Ta (space group Im-3m, #229), sulfur hopping between interstitial positions, in 1 bar H2S + 1 bar H2, dilute limit assumed, compound phases excluded; r²SCAN + harmonic transition-state theory (remark: not checked against measurements; beyond the dilute limit, so only a formal value); log₁₀[Φ/(atoms m⁻¹ s⁻¹)] at 100 °C 6.6; log₁₀[Φ/(atoms m⁻¹ s⁻¹)] at 400 °C 12.4; log₁₀[Φ/(atoms m⁻¹ s⁻¹)] at 800 °C 15.2
MoN (space group Pnma), B migration by the interstitial mechanism, at rest B takes a site of N and pushes that atom out, in the fastest direction, along [001], under 1 bar each of B2H6 and H2, as if the solution stayed dilute and no compound formed; RPBE + harmonic transition-state theory on rescaled r²SCAN geometries and vibrations (remark: not checked against measurements; the defect's cell may have distorted, which slightly raises its energy); log₁₀[Φ/(atoms m⁻¹ s⁻¹)] at 100 °C -31.7; log₁₀[Φ/(atoms m⁻¹ s⁻¹)] at 400 °C -5.1; log₁₀[Φ/(atoms m⁻¹ s⁻¹)] at 800 °C 7.3